| Formula | Case | Theory | Remark | Nearest N neighbour distance from the Ta solute [angstrom] | Nearest Cu neighbour distance from the Ta solute [angstrom] | Bader charge on the Ta solute atom [e] | Voronoi atomic volume of segregated Ta [Å3] |
|---|---|---|---|---|---|---|---|
| Ta at the coincidence interface of Cu(001) with TiN(001) | most stable site, one solute atom per 0.83 nm², matched at 13:9 surface cells, rotated by 33.7°, TiN strained by 1.5% and 1.5% | r²SCAN | an idealized interface, with no sites tried inside the TiN | 2.04 | 2.53 | 1.21 | 13.5 |